{"formula": "oxygen vacancy near the a-Al2O3/a-InGaZnO4 interface", "case": "distance from interface 1 into the amorphous Al2O3: 0.6 Å", "xc": "HISS", "remark": "one site in one model; shallow levels aren't counted; a lower structure may be missing", "stable charge state across the a-InGaZnO4 band gap [e]": 2}
{"formula": "V_O defect in the interface region of a-SiO2 on a-InGaZnO4, interface model 2", "case": "distance from interface 2 into the amorphous InGaZnO4: 6.4 Å", "xc": "TASK", "remark": "one site in one model; shallow levels aren't counted; includes a wider rearrangement of the stack; a lower structure may be missing", "stable charge state across the a-InGaZnO4 band gap [e]": 2}